Relaxed structures from a DFT study of an O vacancy near the interface of nitrided SiO2 on Si(001)

They can include metastable forms and reference structures, such as a clean host or a free molecule. Learned potentials proposed many of the starting structures, and made any amorphous part.

A periodic cell (H10N18O157Si338, charge +1, net moment 1 μB), relaxed in HSE06:
523
Lattice="12.1738 12.1738 0 -12.1738 12.1738 0 0.1774 0.0424 29.7856" pbc="T T T"
O 0.74 5.75 0.164
O -7.297 9.828 0.184
O 4.906 9.814 0.181
O 0.732 17.921 0.17
Si -1.47 11.723 0.345
Si 10.718 11.751 0.349
O -4.952 14.769 0.348
O 7.218 14.77 0.341
Si -10.552 12.486 0.382
Si 1.625 12.46 0.38
Si 4.029 5.374 0.577
Si -1.408 7.876 0.603
Si -5.806 10.36 0.623
Si 6.387 10.361 0.634
Si -3.404 15.22 0.598
Si 8.766 15.228 0.576
Si 4.021 17.546 0.579
Si -1.397 20.068 0.631
O 1.302 3.392 0.652
Si -3.68 6.991 0.737
Si -8.744 9.262 0.733
Si 3.452 9.258 0.715
Si -6.389 14.09 0.681
Si 5.785 14.089 0.685
O 1.293 15.564 0.661
Si -3.67 19.171 0.766
Si 0.071 6.338 1.577
Si 0.072 18.513 1.587
Si 1.415 2.211 1.777
Si -1.229 9.871 1.817
Si -2.378 13.424 1.758
Si 9.798 13.443 1.756
Si 1.416 14.371 1.77
Si -1.222 22.069 1.829
Si -3.563 4.966 1.904
Si 3.763 7.282 1.896
Si -4.822 8.637 1.914
Si 7.363 8.645 1.935
Si -7.315 15.834 1.924
Si 4.856 15.834 1.925
Si -3.557 17.137 1.919
Si 3.759 19.456 1.9
Si -9.745 10.933 1.96
Si 2.432 10.913 1.955
Si -6.07 12.206 2.012
Si 6.106 12.207 2.018
Si -0.529 1.847 3.124
Si -1.615 5.442 3.106
Si 1.84 6.754 3.138
Si -0.527 14.006 3.12
Si -1.609 17.615 3.116
Si 1.841 18.927 3.145
Si 0.605 10.293 3.245
Si -4.147 12.78 3.231
Si 8.031 12.788 3.231
Si -5.434 16.493 3.219
Si 6.739 16.494 3.215
Si -6.61 7.91 3.258
Si 5.564 7.912 3.26
Si -3.005 9.278 3.253
Si 9.179 9.293 3.267
Si -7.932 11.636 3.307
Si 4.239 11.63 3.305
Si -9.088 15.143 3.272
Si 3.082 15.137 3.27
Si 0.609 22.481 3.255
Si 0.042 0.026 4.542
Si -1.118 3.652 4.539
Si 2.432 4.884 4.499
Si -2.318 7.324 4.457
Si 0.043 12.186 4.537
Si -4.792 14.64 4.545
Si 7.381 14.645 4.546
Si -1.113 15.816 4.537
Si 2.432 17.052 4.5
Si -2.311 19.504 4.461
Si -6.022 6.1 4.617
Si 1.253 8.502 4.597
Si -7.271 9.754 4.578
Si 4.9 9.753 4.579
Si -6.023 18.274 4.617
Si 1.255 20.682 4.598
Si -3.594 11.018 4.67
Si 8.582 11.03 4.678
Si -8.47 13.412 4.7
Si 3.701 13.406 4.698
Si -2.966 3.076 5.903
Si 0.665 4.275 5.924
Si 4.272 5.484 5.893
Si -4.144 6.715 5.882
Si -0.572 7.912 5.928
Si -9.083 9.129 5.936
Si 3.089 9.126 5.936
Si 6.724 10.373 5.948
Si -2.963 15.245 5.899
Si 0.666 16.443 5.925
Si 4.271 17.655 5.892
Si -4.143 18.891 5.877
Si -0.567 20.092 5.931
Si -5.446 10.369 5.951
Si -1.739 11.601 5.966
Si 10.436 11.611 5.972
Si -10.333 12.791 5.965
Si 1.84 12.782 5.963
Si -6.596 14.024 5.959
Si 5.574 14.024 5.956
Si 1.262 2.464 7.301
Si -3.572 4.9 7.275
Si 0.047 6.095 7.286
Si 3.692 7.295 7.284
Si -4.794 8.523 7.266
Si 7.375 8.526 7.259
Si -1.152 9.743 7.295
Si 2.475 10.946 7.295
Si -9.699 10.951 7.292
Si -6.029 12.187 7.315
Si 6.142 12.188 7.314
Si -2.365 13.431 7.29
Si 9.808 13.439 7.295
Si 1.264 14.631 7.299
Si -7.257 15.856 7.281
Si 4.915 15.854 7.281
Si -3.571 17.074 7.266
Si 0.048 18.269 7.281
Si 3.693 19.469 7.282
Si -1.152 21.924 7.296
Si -6.636 7.905 8.621
Si 5.539 7.906 8.62
Si -2.983 9.134 8.648
Si 9.182 9.141 8.636
Si -7.872 11.57 8.644
Si 4.303 11.567 8.646
Si -4.184 12.788 8.642
Si 7.985 12.795 8.64
Si -5.42 16.477 8.622
Si 6.749 16.475 8.627
Si -1.764 17.68 8.648
Si -0.554 1.864 8.665
Si 3.095 3.062 8.65
Si -1.763 5.506 8.656
Si 1.872 6.698 8.654
Si 0.672 10.324 8.664
Si -0.552 14.03 8.659
Si 3.095 15.232 8.651
Si 1.871 18.871 8.65
Si 0.673 22.507 8.664
Si -1.144 3.697 10.013
Si 2.505 4.891 10.028
Si -6.026 6.112 10.019
Si 6.15 6.112 10.018
Si -2.375 7.319 10.035
Si 1.264 8.5 10.04
Si -7.275 9.724 9.985
Si 4.904 9.721 9.99
Si -3.593 10.953 10.002
Si 8.576 10.959 9.993
Si 0.064 12.173 9.98
Si -8.49 13.396 9.987
Si 3.688 13.392 9.989
Si -4.805 14.632 9.96
Si 7.363 14.63 9.966
Si -1.14 15.869 9.999
Si 2.506 17.065 10.024
Si -2.387 19.5 10.015
Si 1.258 20.677 10.031
Si 0.063 24.356 9.985
Si -2.986 3.086 11.321
Si -5.445 10.332 11.326
Si 6.732 10.339 11.328
Si -1.744 11.547 11.334
Si 10.42 11.551 11.327
Si -6.645 14.015 11.292
Si 5.526 14.012 11.304
Si -2.976 15.255 11.311
Si 0.684 4.275 11.387
Si 4.327 5.529 11.401
Si -4.204 6.709 11.393
Si -0.554 7.909 11.423
Si 3.087 9.112 11.393
Si -10.298 12.773 11.366
Si 1.877 12.761 11.357
Si 0.68 16.451 11.376
Si 4.324 17.704 11.401
Si -4.203 18.884 11.39
Si -0.576 20.098 11.399
Si 3.082 21.285 11.383
Si -6.099 12.169 12.624
Si 6.074 12.164 12.642
Si -2.334 13.418 12.603
Si 9.828 13.414 12.601
Si 1.312 2.439 12.719
Si -3.591 4.865 12.741
Si -4.842 8.538 12.735
Si 7.351 8.548 12.733
Si -9.76 10.922 12.732
Si 2.424 10.922 12.744
Si 1.319 14.603 12.693
Si -7.193 15.837 12.671
Si 4.986 15.841 12.675
Si -3.578 17.036 12.729
Si 0.039 18.263 12.746
Si 0.068 6.069 12.784
Si 3.711 7.34 12.828
Si -1.164 9.756 12.764
Si 3.704 19.518 12.819
Si -1.18 21.937 12.758
Si -4.216 12.821 13.831
Si 7.956 12.823 13.845
Si -0.538 1.786 14.012
Si -7.916 11.529 14.016
Si 4.26 11.53 14.047
Si -0.515 13.964 14.006
Si -8.974 15.213 14.028
Si 3.185 15.22 14.005
Si -1.764 5.414 14.121
Si -3.017 9.164 14.077
Si 9.158 9.17 14.102
Si -5.391 16.392 14.086
Si 6.768 16.417 14.11
Si -1.761 17.588 14.117
Si 1.819 18.898 14.136
Si 1.866 6.697 14.191
Si -6.614 7.957 14.186
Si 5.567 7.991 14.174
Si 0.629 10.326 14.2
Si 0.607 22.517 14.185
Si -3.644 11.113 15.273
Si 8.518 11.121 15.298
Si -4.768 14.511 15.348
Si 7.409 14.522 15.348
Si -1.151 3.535 15.44
Si 2.579 4.8 15.447
Si -2.405 7.285 15.373
Si -8.442 13.362 15.358
Si 3.751 13.391 15.365
Si -1.113 15.722 15.436
Si 2.511 17.005 15.354
Si -5.945 18.234 15.431
Si -2.383 19.456 15.392
Si -7.228 9.857 15.528
Si 0.019 12.21 15.508
Si 12.169 12.212 15.516
Si 6.15 18.208 15.498
Si 1.19 8.488 15.621
Si 4.947 9.849 15.573
Si 1.176 20.689 15.588
Si -5.558 11.188 16.641
Si -2.062 12.171 16.649
Si -6.435 13.403 16.567
Si 5.748 13.448 16.603
Si -2.777 14.562 16.603
Si 0.839 3.83 16.667
Si 4.312 5.827 16.721
Si -4.267 6.977 16.723
Si 6.608 11.221 16.681
Si 10.099 12.17 16.684
Si -10.334 13.076 16.732
Si 1.861 13.085 16.719
Si 9.359 14.573 16.666
Si 0.869 16.025 16.692
Si 4.147 17.984 16.719
Si -4.25 19.164 16.741
Si 3.177 21.056 16.8
Si -0.827 8.101 16.872
Si 3.189 8.826 16.851
H -1.37 9.489 16.889
Si -0.798 20.264 16.887
H -1.392 21.631 16.922
O -4.957 8.486 17.012
O 7.215 8.486 17.033
O 3.7 19.525 17.013
O 3.714 7.276 17.171
O 1.367 2.392 17.278
O 1.38 14.565 17.264
O 0.562 4.886 17.879
H -6.653 13.909 17.945
O -9.87 12.139 17.997
O 2.332 12.137 17.977
H 5.574 14 17.972
O -3.05 15.38 18.048
O 0.682 17.035 17.954
O 9.023 15.383 18.095
N 9.943 11.343 18.235
N -2.233 11.386 18.22
O 4.168 17.323 18.212
N -5.009 10.809 18.315
O 4.722 5.263 18.403
N -9.186 9.479 18.439
O 0.399 10.494 18.399
N 7.164 10.817 18.353
O 0.394 22.635 18.389
Si -5.162 9.108 18.511
Si 7.008 9.124 18.525
N 2.986 9.48 18.471
Si -10.238 10.786 18.817
Si 1.94 10.813 18.821
Si -3.797 6.697 19.02
O -6.631 8.745 19.035
O 5.539 8.724 19.045
Si -3.738 11.702 19.046
Si 8.461 11.681 19.09
Si -3.816 18.891 19.055
Si -1.04 7.514 19.226
Si -1.008 10.614 19.196
O -4.053 13.313 19.232
Si -1.017 19.655 19.238
Si -0.999 22.755 19.207
O 8.189 13.281 19.282
O -5.42 15.526 19.307
Si 0.739 5.258 19.427
O -4.07 8.289 19.406
O 8.082 8.297 19.433
Si -3.862 14.92 19.364
O -5.058 5.848 19.543
Si 8.374 14.885 19.499
Si 0.771 17.366 19.53
Si -8.13 8.726 19.609
Si 4.059 8.802 19.649
Si -6.155 16.913 19.55
N -2.251 6.233 19.675
O 0.393 6.825 19.654
Si 3.755 17.748 19.727
O -5.056 18.045 19.718
N -2.283 18.412 19.667
O 0.363 18.933 19.725
O 2.303 5.002 19.825
Si 3.736 5.681 19.834
O 6.898 15.474 19.871
O 3.679 19.353 19.93
O 3.678 7.25 20.049
N -1.254 9.059 20.04
O 2.278 17.144 20.075
N -1.244 21.197 20.055
O -0.404 16.491 20.241
O -0.309 4.378 20.27
O -10.218 11.033 20.409
O 1.984 11.088 20.41
O -0.871 11.736 20.376
O 11.321 11.712 20.378
Si 6.513 16.909 20.537
O -3.461 11.197 20.561
O 8.747 11.16 20.601
Si -1.83 4.826 20.702
O 4.856 4.853 20.681
Si -1.9 17.001 20.675
O 4.91 17.084 20.656
N -2.791 3.328 20.786
N -3.026 15.586 20.754
O -8.164 9.598 20.978
O 4.06 9.691 20.993
Si -2.147 11.73 21.378
Si 10.071 11.692 21.41
Si -9.287 10.561 21.643
Si 2.92 10.649 21.652
Si -1.483 9.083 21.781
Si -1.48 21.206 21.797
O 7.296 17.175 21.931
O -2.436 13.156 21.966
O 9.801 13.093 22.058
O -1.67 5.352 22.243
O -1.712 17.527 22.213
O -2.758 8.224 22.257
O -8.726 11.918 22.31
O 3.492 11.999 22.312
Si -2.996 14.628 22.25
Si 9.322 14.602 22.302
O -2.803 20.409 22.274
O 10.468 10.522 22.419
O -1.774 10.564 22.403
O -0.151 8.58 22.549
O -0.184 20.658 22.596
O 2.162 9.766 22.752
O 2.121 21.867 22.752
O -4.433 14.435 22.997
O 7.872 14.465 23.047
O -6.36 12.635 23.091
O 5.866 12.746 23.092
O -1.732 3.011 23.295
O -1.894 15.217 23.256
O -6.587 17.65 23.328
Si -5.146 5.655 23.386
Si -4.986 17.903 23.439
Si -1.148 4.495 23.525
O -4.758 7.222 23.522
Si -1.223 16.661 23.503
O 5.433 17.702 23.485
O 0.463 4.485 23.595
Si 0.925 9.186 23.594
Si -7.897 12.461 23.573
Si 4.335 12.527 23.575
O 0.385 16.57 23.603
Si 0.902 21.292 23.621
O 7.427 7.319 23.737
Si -3.457 8.176 23.729
Si -3.427 20.444 23.785
O 2.979 5.251 23.902
Si -5.226 13.385 23.974
Si 6.997 13.473 24.003
O 2.864 17.427 24.009
O -8.338 13.92 24.154
O 3.852 13.96 24.183
O -3.802 9.654 24.324
O 8.379 9.759 24.313
O -4.368 4.8 24.521
Si 4.481 5.418 24.502
O 0.363 10.36 24.531
O -4.236 12.264 24.528
O 1.372 7.977 24.559
O 7.932 12.339 24.618
Si 4.341 17.626 24.642
O 1.363 20.102 24.606
O 0.348 22.48 24.552
Si 1.654 4.69 24.662
H -2.54 7.527 24.659
O 4.219 11.402 24.731
Si 1.539 16.809 24.708
O -4.418 16.991 24.67
H -2.441 19.861 24.689
O -8.055 11.373 24.757
O -1.787 5.014 24.908
O -1.824 17.214 24.889
O -1.9 11.455 25.1
O 10.296 11.506 25.108
Si -3.455 11.009 25.158
Si 8.739 11.079 25.186
O -6.009 14.093 25.232
O 6.183 14.204 25.235
O 4.659 6.786 25.35
Si -7.552 14.635 25.413
O -7.462 16.253 25.382
O 1.944 3.358 25.523
Si 4.619 14.668 25.455
O 4.623 16.288 25.507
O 4.504 18.992 25.489
Si -3.194 4.645 25.634
O 1.867 15.48 25.559
Si -0.523 10.929 25.742
Si -3.177 16.835 25.704
Si -0.513 23.114 25.748
O 1.215 5.719 25.799
O 1.043 17.826 25.834
Si 0.889 7.264 25.929
O -6.824 9.403 25.93
O 5.402 9.396 25.898
Si 0.86 19.397 25.972
Si 4.404 10.664 26.142
O -0.685 7.382 26.235
Si -7.841 10.654 26.172
O -3.087 15.339 26.303
O 9.052 15.33 26.265
O -0.7 19.603 26.284
Si 5.301 7.844 26.401
Si -6.921 7.867 26.473
O 0.331 12.046 26.521
O -11.818 12.059 26.511
O -9.208 9.99 26.747
O 3.024 10.015 26.699
O -3.832 10.803 26.713
O 8.374 10.815 26.733
O -3.463 5.661 26.837
O 6.754 7.344 26.835
O -5.447 7.355 26.81
O -0.905 9.836 26.856
N 3.775 14.246 26.916
N -8.386 14.271 26.897
O -3.381 17.859 26.913
O -0.918 22.058 26.891
Si 2.298 2.976 27.061
Si 2.282 15.12 27.087
O 1.652 7.86 27.201
O -2.966 8.194 27.239
O 4.862 11.774 27.247
O 1.693 19.931 27.232
Si -1.366 8.375 27.312
O -7.362 11.774 27.255
O -2.971 20.407 27.306
Si -1.372 20.599 27.357
Si -4.032 7.009 27.486
O -1.366 13.68 27.514
O 10.803 13.692 27.487
Si -4.013 19.197 27.531
O 4.264 7.876 27.647
Si -2.765 14.454 27.629
Si 9.4 14.465 27.601
O 1.152 2.051 27.677
Si 2.888 8.736 27.69
O 1.163 14.186 27.737
Si 2.858 20.888 27.747
Si 0.075 0.874 27.764
Si 0.071 13.021 27.787
H -4.894 13.542 27.831
H 7.276 13.549 27.844
O 4.284 20.107 27.77
N -3.931 13.241 27.886
N 8.241 13.251 27.89
O 2.327 4.264 28.063
Si -3.726 11.565 28.139
Si 4.213 13.037 28.057
Si -7.967 13.065 28.051
O 2.313 16.424 28.07
Si 8.459 11.581 28.156
O -0.853 8.089 28.802
O -0.832 20.312 28.837
O -2.638 3.331 28.854
O -2.298 11.336 28.898
O 9.884 11.359 28.915
O -2.626 15.491 28.882
O 2.957 12.599 28.984
O -9.229 12.661 28.984
O -6.82 13.676 29.014
O 5.347 13.665 29.025
O -4.22 6.79 29.061
O -4.86 10.862 29.053
O 7.329 10.871 29.067
O -4.231 18.975 29.101
H 5.111 5.625 29.203
O 2.63 9.157 29.213
H 5.103 17.792 29.205
O 2.566 21.327 29.259
N 0.223 0.152 29.355
N 0.219 12.286 29.366
Si 2.088 4.693 29.626
Si 2.078 16.862 29.631
